crystal & symmetry & case & method & remark & net moment [μB per atom] \\
\hline
tetragonal Co$_4$Rh & I4/m, #87 & - & GAM & - & 1.66 \\
tetragonal LaCo$_2$Ag & P4/mmm, #123 & - & HSE12s & - & 0.65 \\
CrGa2S4 & P-3m1 & +1.5% biaxial strain in the (0001) plane, other dimensions held & rVV10 & - & 0.50 \\
trigonal V$_2$MoS$_5$Te & P3m1, #156 & cell parameters taken from W$_2$MoS$_5$Te & r2SCAN+D3(BJ) & - & 0.21 \\
trigonal Eu$_3$Mg$_2$Cu$_2$P$_4$ & P-3m1, #164 & - & HSE06 & - & 1.91 \\
cubic YMnF$_6$ & Fm-3m, #225 & - & LDA (VWN) & - & 0.50 \\
cubic VFeCoGa & F-43m, #216 & +1.6% equibiaxial strain in (001) & r2SCAN & doubtful & 0.27 \\
tetragonal EuTi$_2$Ir$_2$ & I4/mmm, #139 & - & r2SCAN & - & 1.49 \\
Y2MoNbSi2 & P-4m2 & - & OFR2 & - & 0.00 \\
CdI2-type vanadium diiodide & P-3m1, #164 & - & r2SCAN+rVV10 & - & 1.00 \\
Ti3VO6 & R3 & - & PBEsol & - & 0.10 \\
hexagonal WCo$_5$ & P-62m, #189 & cell parameters taken from CuCo$_5$ & HSE06 & - & 1.45 \\